- antiferrodistortive strontium titanate, V_Ti, charge -3, spin 1/2, about C1 symmetry, nucleus: Sr with 12 O at 2.60 to 3.05 Å, 3.05 Å from the atom with the most spin, mean of 2 alike: HSE06 (remark: this charge is never the stable one; some of the distortion may be the host's own; the isotropic part lacks core polarization) strontium-87 hyperfine tensor eigenvalue closest to zero 0.46 MHz, principal HFCC A(⁸⁷Sr), intermediate in magnitude 0.99 MHz, strontium-87 hyperfine tensor eigenvalue with the largest absolute value 0.99 MHz